Simulation summary

r²SCAN gives Ga4IrRu2 (space group I4/mmm) a reflectance (450 nm) of 58 %, a reflectance (550 nm) of 63 %, a reflectance (633 nm) of 57 % and a reflectance (650 nm) of 56 %.

r2SCAN+rVV10 predicts that Ge5SbTe7 (space group Cm) has a band centre from the Fermi level (filled shells, Sb 5p) of -3.58 eV, an electrons per atom (filled shells, Te 5s) of 1.8, a band centre from the Fermi level (filled shells, Te 5s) of -11.20 eV, an electrons per atom (filled shells, Te 5p) of 4.1 and a band centre from the Fermi level (filled shells, Te 5p) of -2.80 eV.